DFT results

SrMo₃Te₃ in P6₃/m, No. 176; r2SCAN+rVV10; volume: 24.7 Å³ per atom
Ti₃C₂P(101̄0) surface in P6₃/mmc, No. 194; r2SCAN; surface energy: 1.92 J/m²
ScO2 in C2/m; r2SCAN+rVV10; density-of-states mass of the electrons: 5.24 mₑ; density-of-states mass of the holes: 6.16 mₑ; electrons' least distance to the next band, among the states near their edge: 0.20 eV; electron mass in the lightest direction: 1.13 mₑ; electron mass in the heaviest direction: 12.38 mₑ; distance from the electrons' edge to the other spin's: 0.00 eV
SnIrSe in P21/c, (001) surface; r2SCAN+rVV10; surface energy: 1.29 J/m²
LaNi₂ZnAl₄ in Immm, No. 71, iodine interstitial; r2SCAN; change of the cell's net moment with one I atom added: 0.00 μB
CdIn₄Sb₄Te in P1, No. 1; r2SCAN+rVV10; volume: 34.8 Å³ per atom
Cu₂InGaSeS₃ in P1, No. 1; HSE06 with spin-orbit coupling where it matters, at 300 K; density-of-states mass of the holes in HSE06: 1.16 mₑ
ordered SiTe₀.₅S₀.₅ in Pmc2₁, No. 26; r2SCAN+D4; barrier to sliding: 34.10 meV/Å²; barrier to sliding, at the harder gap if there are two: 34.10 meV/Å²